Computed values

According to DFT-r2SCAN, Ga2PdRhSc4 (R-3m) has a N(E) within ~0.4 eV of E_F of 0.570 states/eV per atom.
At the DFT-r2SCAN level, a neutral Ge-on-Sr antisite in SrGeSe3 (C2/m) (30-atom cell) shows an average outward displacement of the defect's nearest neighbors of 0.009 angstrom and a largest host-atom relaxation distance of 0.234 angstrom.